{"compound": "HfTaNbC3", "space_group": "I4mm", "system": "neutral niobium vacancy, supercell of 30 atoms", "method": "DFT (PBE)", "mean radial displacement of the defect's first coordination shell (positive outward) [Å]": 0.063, "maximum atomic displacement in the host lattice [Å]": 0.140}
{"compound": "Pd2Pt2GeSi3", "space_group": "Pm", "system": "neutral palladium vacancy (next to 2 Ge, 4 Pt and 4 Si), supercell of 32 atoms", "method": "DFT (PBE)", "mean radial displacement of the defect's first coordination shell (positive outward) [Å]": -0.103, "maximum atomic displacement in the host lattice [Å]": 0.267}
{"compound": "CsGaS2-mC16", "system": "neutral cesium vacancy, supercell of 32 atoms", "method": "DFT (PBE)", "mean radial displacement of the defect's first coordination shell (positive outward) [Å]": 0.101, "maximum atomic displacement in the host lattice [Å]": 0.400}
{"compound": "ScGe2SbTe5", "space_group": "P3m1", "system": "neutral Sc vacancy, 36-atom cell", "method": "rev-vdW-DF2", "mean radial displacement of the defect's first coordination shell (positive outward) [Å]": -0.051, "maximum atomic displacement in the host lattice [Å]": 0.691}
{"compound": "NbTi3Si4", "space_group": "Pmmm", "system": "neutral silicon vacancy (site 2 of 2), -1.2% biaxial strain in the (001) plane of the ordered structure, 32-atom supercell", "method": "DFT (PBEsol)", "mean radial displacement of the defect's first coordination shell (positive outward) [Å]": -0.028, "maximum atomic displacement in the host lattice [Å]": 0.095}
{"compound": "Ta2Nb2AsP3", "space_group": "Cm", "system": "neutral tantalum vacancy (next to 6 P), supercell of 24 atoms", "method": "r2SCAN meta-GGA", "mean radial displacement of the defect's first coordination shell (positive outward) [Å]": 0.004, "maximum atomic displacement in the host lattice [Å]": 0.065}
{"compound": "NaTlSb2Te4", "space_group": "P-1", "system": "neutral Sb vacancy, 32-atom cell", "method": "DFT (PBEsol)", "mean radial displacement of the defect's first coordination shell (positive outward) [Å]": -0.105, "maximum atomic displacement in the host lattice [Å]": 0.350}
{"compound": "MgAl2SiO6", "space_group": "P-3m1", "system": "neutral magnesium antisite on the silicon site, supercell of 40 atoms", "method": "PBE+D3(BJ)", "mean radial displacement of the defect's first coordination shell (positive outward) [Å]": 0.154, "maximum atomic displacement in the host lattice [Å]": 0.172}
{"compound": "Ge15Si", "space_group": "P3m1", "system": "neutral Ge vacancy (site 3 of 15), 48-atom cell", "method": "DFT (PBE)", "mean radial displacement of the defect's first coordination shell (positive outward) [Å]": -0.316, "maximum atomic displacement in the host lattice [Å]": 0.410}
{"compound": "TaNb3N4", "space_group": "Pmm2", "system": "neutral tantalum antisite on the niobium site (site 1 of 3), supercell of 32 atoms", "method": "DFT (PBEsol)", "mean radial displacement of the defect's first coordination shell (positive outward) [Å]": -0.009, "maximum atomic displacement in the host lattice [Å]": 0.010}
{"compound": "Si3C", "space_group": "P-4m2", "system": "neutral carbon vacancy, supercell of 32 atoms", "method": "r2SCAN meta-GGA", "mean radial displacement of the defect's first coordination shell (positive outward) [Å]": -0.092, "maximum atomic displacement in the host lattice [Å]": 0.252}
{"compound": "Ti2NbTaSi4", "space_group": "Pmmm", "system": "neutral silicon antisite on the niobium site, supercell of 32 atoms", "method": "DFT (PBE)", "mean radial displacement of the defect's first coordination shell (positive outward) [Å]": 0.011, "maximum atomic displacement in the host lattice [Å]": 0.305}
{"compound": "MgCdZn3Se5", "space_group": "Imm2", "system": "neutral selenium vacancy (site 5 of 5), supercell of 30 atoms", "method": "r2SCAN meta-GGA", "mean radial displacement of the defect's first coordination shell (positive outward) [Å]": -0.056, "maximum atomic displacement in the host lattice [Å]": 0.800}
{"compound": "InMnO3", "space_group": "P63/mmc", "system": "neutral Mn vacancy, 30-atom cell", "method": "DFT (PBEsol)", "remark": "not the ground state", "mean radial displacement of the defect's first coordination shell (positive outward) [Å]": 0.289, "maximum atomic displacement in the host lattice [Å]": 0.407}
{"compound": "Ga3AlAs4", "space_group": "Amm2", "system": "neutral aluminum vacancy, supercell of 32 atoms", "method": "DFT (PBE)", "mean radial displacement of the defect's first coordination shell (positive outward) [Å]": -0.197, "maximum atomic displacement in the host lattice [Å]": 0.224}
{"compound": "NbMo2TaS8", "space_group": "P-6m2", "system": "neutral sulfur antisite on the molybdenum site, supercell of 36 atoms", "method": "PBE+D3(BJ)", "mean radial displacement of the defect's first coordination shell (positive outward) [Å]": 0.073, "maximum atomic displacement in the host lattice [Å]": 0.126}
{"compound": "GaAl2BAs4", "space_group": "Pm", "system": "neutral gallium vacancy, supercell of 32 atoms", "method": "r2SCAN meta-GGA", "mean radial displacement of the defect's first coordination shell (positive outward) [Å]": -0.191, "maximum atomic displacement in the host lattice [Å]": 0.343}
{"compound": "MgHfO3", "space_group": "R3c", "system": "neutral O vacancy, 40-atom cell", "method": "DFT (PBEsol)", "mean radial displacement of the defect's first coordination shell (positive outward) [Å]": -0.007, "maximum atomic displacement in the host lattice [Å]": 0.063}
{"compound": "CoNi3Si8", "space_group": "Cmmm", "system": "neutral silicon vacancy (next to 2 Co, 2 Ni and 6 Si), supercell of 24 atoms", "method": "DFT (PBEsol)", "mean radial displacement of the defect's first coordination shell (positive outward) [Å]": -0.007, "maximum atomic displacement in the host lattice [Å]": 0.063}
{"compound": "CrMnO4", "space_group": "Cmmm", "system": "neutral Cr vacancy, 24-atom cell", "method": "DFT (PBE)", "mean radial displacement of the defect's first coordination shell (positive outward) [Å]": 0.130, "maximum atomic displacement in the host lattice [Å]": 0.192}
{"compound": "PbCdSSe", "space_group": "R3m", "system": "neutral Se vacancy, 28-atom cell", "method": "rev-vdW-DF2", "mean radial displacement of the defect's first coordination shell (positive outward) [Å]": -0.028, "maximum atomic displacement in the host lattice [Å]": 0.242}
{"compound": "AgFeO2", "space_group": "R-3m", "system": "neutral iron vacancy, supercell of 28 atoms", "method": "DFT (PBEsol)", "mean radial displacement of the defect's first coordination shell (positive outward) [Å]": 0.153, "maximum atomic displacement in the host lattice [Å]": 0.160}
{"compound": "TiNb2MoN4", "space_group": "P3m1", "system": "neutral Nb-on-Mo antisite, 32-atom cell", "method": "r2SCAN meta-GGA", "mean radial displacement of the defect's first coordination shell (positive outward) [Å]": 0.007, "maximum atomic displacement in the host lattice [Å]": 0.018}
{"compound": "Ge4SnSiN8", "space_group": "P1", "system": "neutral Si-on-Ge antisite (site 3 of 4), 28-atom cell", "method": "DFT (PBE)", "mean radial displacement of the defect's first coordination shell (positive outward) [Å]": -0.099, "maximum atomic displacement in the host lattice [Å]": 0.114}